When the (011) surface of Sc5As2Se [Pnma] is calculated with DFT (r2SCAN) (remark: on (011), with the saddle 0.26 eV below the gas), the dissociative adsorption barrier of gas-phase H2 (r2SCAN) is 0 eV.

We ran DFT (r2SCAN) on a (01-12)-oriented surface of ilmenite CdTiO3 (remark: on (01−12), nearest to Cd and O) and found that its dissociative adsorption barrier of gas-phase H2 (r2SCAN) is 0.05 eV, its dissociation barrier of adsorbed H2 (r2SCAN) is 0.19 eV and its H2 dissociation TS energy (r2SCAN) is 0.05 eV.

When a (0001)-oriented surface of KZnSb [P63/mmc, hexagonal] is calculated with DFT (r2SCAN) (remark: on (0001), next to K, Sb and Zn), the dissociative adsorption barrier of gas-phase H2 (r2SCAN) is 1.087 eV, the E_ads(dissociated H2, adjacent fragments, r2SCAN) is 0.84 eV and the H2 dissociation TS energy (r2SCAN) is 1.09 eV.

We ran the study of a molecule's splitting in DFT (r2SCAN, on a path from the gas that only a learned potential relaxed) on a (100)-oriented surface of orthorhombic ZnSiN2 (remark: on (100)) and found that its dissociative adsorption barrier of gas-phase H2 (r2SCAN) is 0 eV.

When the (311) surface of HfZrW4 [F-43m] is calculated with DFT (r2SCAN) (remark: on the second side of (311), with the saddle 0.63 eV below the gas), the dissociative adsorption barrier of gas-phase H2 (r2SCAN) is 0 eV.

We ran DFT (r2SCAN) on a (001)-oriented surface of TaGeAs [P4/nmm, tetragonal] (remark: on (001), next to As and Ta) and found that its dissociative adsorption barrier of gas-phase H2 (r2SCAN) is 0.84 eV, its E_ads(dissociated H2, adjacent fragments, r2SCAN) is 0.09 eV and its H2 dissociation TS energy (r2SCAN) is 0.84 eV.

When a (001)-oriented surface of cubic SrVO3 [Pm-3m, cubic] is calculated with DFT (r2SCAN) (remark: on the SrO side of (001), next to O and Sr), the dissociative adsorption barrier of gas-phase H2 (r2SCAN) is 0.205 eV, the dissociation barrier of adsorbed H2 (r2SCAN) is 0.31 eV, the H2 dissociation TS energy (r2SCAN) is 0.21 eV and the E_ads(dissociated H2, adjacent fragments, r2SCAN) is 0.18 eV.

When a (010)-oriented surface of Zr4N [Cmce, orthorhombic] is calculated with the study of a molecule's splitting in DFT (r2SCAN, on a path from the gas that only a learned potential relaxed) (remark: on (010)), the dissociative adsorption barrier of gas-phase H2 (r2SCAN) is 0 eV.

We ran DFT (r2SCAN) on a (130)-oriented surface of TlY6S4 [Cmcm, orthorhombic] (remark: on (130), with the saddle 0.15 eV below the gas) and found that its dissociative adsorption barrier of gas-phase H2 (r2SCAN) is 0 eV.

When the (10-17) surface of Y2Zr2N3 [R-3m] is calculated with the study of a molecule's splitting in DFT (r2SCAN, on a path from the gas that only a learned potential relaxed) (remark: on (10−17)), the dissociative adsorption barrier of gas-phase H2 (r2SCAN) is 0 eV.

We ran DFT (r2SCAN) on a (001)-oriented surface of FeC3O3S [P-1, triclinic] (remark: on (001), next to S) and found that its dissociative adsorption barrier of gas-phase H2 (r2SCAN) is 1.354 eV, its E_ads(dissociated H2, adjacent fragments, r2SCAN) is -0.46 eV and its H2 dissociation TS energy (r2SCAN) is 1.35 eV.

We ran DFT (r2SCAN) on a (011)-oriented surface of NaLiAu2Ge2 [Imm2, orthorhombic] (remark: on the NaAu side of (011), next to Au) and found that its dissociative adsorption barrier of gas-phase H2 (r2SCAN) is 0.72 eV, its E_ads(dissociated H2, adjacent fragments, r2SCAN) is 0.17 eV and its H2 dissociation TS energy (r2SCAN) is 0.72 eV.

We ran DFT (r2SCAN) on the (130) surface of Ti3ZnO [Cmcm] (remark: on (130), with the saddle 0.34 eV below the gas) and found that its dissociative adsorption barrier of gas-phase H2 (r2SCAN) is 0 eV.

We ran DFT (r2SCAN) on a (001)-oriented surface of eta-Mn3N2 (remark: on (001), next to Mn and N) and found that its dissociative adsorption barrier of gas-phase H2 (r2SCAN) is 0.871 eV, its E_ads(dissociated H2, adjacent fragments, r2SCAN) is 0.72 eV and its H2 dissociation TS energy (r2SCAN) is 0.87 eV.

We ran DFT (r2SCAN) on a (001)-oriented surface of ZrTa3B4 [Pmm2, orthorhombic] (remark: on the Ta side of (001), with the saddle 0.65 eV below the gas) and found that its dissociative adsorption barrier of gas-phase H2 (r2SCAN) is 0 eV.

We ran DFT (r2SCAN) on a (001)-oriented surface of ZrVGe [I4/mmm, tetragonal] (remark: on (001), with the saddle 0.09 eV below the gas) and found that its dissociative adsorption barrier of gas-phase H2 (r2SCAN) is 0 eV.

We ran DFT (r2SCAN) on the (0001) surface of Ag5Al [P-62m] (remark: on the Ag side of (0001), next to Ag) and found that its dissociative adsorption barrier of gas-phase H2 (r2SCAN) is 1.067 eV, its E_ads(dissociated H2, adjacent fragments, r2SCAN) is 0.46 eV and its H2 dissociation TS energy (r2SCAN) is 1.07 eV.

When a (0001)-oriented surface of Sc3InN2 [P63/mmc, hexagonal] is calculated with DFT (r2SCAN) (remark: on the Sc side of (0001), nearest to Sc), the dissociative adsorption barrier of gas-phase H2 (r2SCAN) is 0.18 eV and the H2 dissociation TS energy (r2SCAN) is 0.18 eV.

We ran DFT (r2SCAN) on a (001)-oriented surface of Sc5GeTe4 [I4/m, tetragonal] (remark: on (001), next to Ge and Sc) and found that its dissociative adsorption barrier of gas-phase H2 (r2SCAN) is 0.573 eV, its dissociation barrier of adsorbed H2 (r2SCAN) is 0.79 eV, its H2 dissociation TS energy (r2SCAN) is 0.57 eV and its E_ads(dissociated H2, adjacent fragments, r2SCAN) is 0.32 eV.

When the (100) surface of Y3BBr3 [I4132] is calculated with DFT (r2SCAN) (remark: on (100), with the saddle 0.07 eV below the gas), the dissociative adsorption barrier of gas-phase H2 (r2SCAN) is 0 eV.

When a (110)-oriented surface of Ga2SnTe [I-42d, tetragonal] is calculated with DFT (r2SCAN) (remark: on (110), next to Ga and Sn), the dissociative adsorption barrier of gas-phase H2 (r2SCAN) is 0.76 eV, the E_ads(dissociated H2, adjacent fragments, r2SCAN) is -0.38 eV and the H2 dissociation TS energy (r2SCAN) is 0.76 eV.

When a (01-12)-oriented surface of Er2TeS [R3m, rhombohedral] is calculated with DFT (r2SCAN) (remark: on the Er side of (01−12), nearest to Er), the dissociative adsorption barrier of gas-phase H2 (r2SCAN) is 0.034 eV.

We ran the study of a molecule's splitting in DFT (r2SCAN, on a path from the gas that only a learned potential relaxed) on a (100)-oriented surface of La5Tl2Bi2 [Cmce, orthorhombic] (remark: on (100)) and found that its dissociative adsorption barrier of gas-phase H2 (r2SCAN) is 0 eV.

We ran DFT (r2SCAN) on a (130)-oriented surface of Ti4BN2 [Cmcm, orthorhombic] (remark: on (130), with the saddle 0.29 eV below the gas) and found that its dissociative adsorption barrier of gas-phase H2 (r2SCAN) is 0 eV.

When a (201)-oriented surface of Mg2Au5Al [Pbam, orthorhombic] is calculated with DFT (r2SCAN) (remark: on (201), next to Au and Mg), the dissociative adsorption barrier of gas-phase H2 (r2SCAN) is 0.679 eV and the H2 dissociation TS energy (r2SCAN) is 0.68 eV.

We ran DFT (r2SCAN) on the (0001) surface of HfTa3C2 [P-3m1] (remark: on (0001), nearest to Ta) and found that its dissociative adsorption barrier of gas-phase H2 (r2SCAN) is 0.05 eV.

We ran DFT (r2SCAN) on a (012)-oriented surface of Zr2AlGe [P21/m, monoclinic] (remark: on (012), with the saddle 0.26 eV below the gas) and found that its dissociative adsorption barrier of gas-phase H2 (r2SCAN) is 0 eV.

When a (310)-oriented surface of Ca3Ni4Ge4 [I-43m, cubic] is calculated with the study of a molecule's splitting in DFT (r2SCAN, on a path from the gas that only a learned potential relaxed) (remark: on the NiGe side of (310)), the dissociative adsorption barrier of gas-phase H2 (r2SCAN) is 0 eV.

We ran DFT (r2SCAN) on a (310)-oriented surface of Ti4TaN4 [I4/m, tetragonal] (remark: on (310), with the saddle 0.22 eV below the gas) and found that its dissociative adsorption barrier of gas-phase H2 (r2SCAN) is 0 eV.

We ran DFT (r2SCAN) on a (105)-oriented surface of LaGeSi [I41md, tetragonal] (remark: on the LaSi side of (105), next to La and Si) and found that its dissociative adsorption barrier of gas-phase H2 (r2SCAN) is 0.446 eV, its dissociation barrier of adsorbed H2 (r2SCAN) is 0.59 eV, its H2 dissociation TS energy (r2SCAN) is 0.45 eV and its E_ads(dissociated H2, adjacent fragments, r2SCAN) is -0.11 eV.

When a (0001)-oriented surface of Zr5Pb3 [P63/mcm, hexagonal] is calculated with the study of a molecule's splitting in DFT (r2SCAN, on a path from the gas that only a learned potential relaxed) (remark: on (0001)), the dissociative adsorption barrier of gas-phase H2 (r2SCAN) is 0 eV.

When a (001)-oriented surface of AgZn2InTe4 [I-42m, tetragonal] is calculated with DFT (r2SCAN) (remark: on (001), nearest to Te and Zn), the dissociative adsorption barrier of gas-phase H2 (r2SCAN) is 1.289 eV, the E_ads(dissociated H2, adjacent fragments, r2SCAN) is 0.95 eV and the H2 dissociation TS energy (r2SCAN) is 1.29 eV.